First-principles data

Within PBE+D3(BJ), a 2D slab of 3R-niobium(IV) sulfide (3 layers) is found to have a work function of 6.09 eV.

Within DFT-PBE, the (001) surface of VF2 [P42/mnm] (4.9 Å film) is found to have a work function of 2.81 eV.

Within DFT-PBE, WMoC(001) [P21/c, #14] (12.2 Å film) is found to have a work function of 4.22 eV.

Within DFT-PBE, the (100) surface of Ti2NbN3 [C2/m] (6.5 Å film) is found to have a work function of 2.72 eV.

CsMnP(100) [P4/nmm, #129] (5.7 Å film) was studied in DFT-PBEsol, where its work function equals 2.18 eV.

Within DFT (LDA), LaCuO3(11-20) [R-3c, #167] (5.5 Å film) (remark: doubtful) is found to have a work function of 6.55 eV.

WNbSi4(001) [I41/amd, #141] (8.0 Å film) was studied in DFT (r2SCAN), where its work function equals 4.38 eV.

Within DFT-PBEsol, MoSi2-type Cr2Al(110) (8.3 Å film) is found to have a work function of 4.96 eV.